Computed values

low-density amorphous InGaZnO4 (5.53 g/cm³), O atom (bonded to 2 In and 1 Ga; 3.70 Å from the defect) at an O vacancy (charge 0; the missing O was bonded to 2 In and 1 Ga; nearest metals In at 1.9 Å, In at 2.0 Å, Ga at 2.9 Å, Zn at 3.9 Å and Zn at 4.0 Å) by r2SCAN (remark: such values missed their lab check; a learned potential made the glass) -> electric quadrupole coupling constant C_Q of the O-17 nucleus 5.11 MHz, asymmetry ηQ of the quadrupole coupling tensor 0.22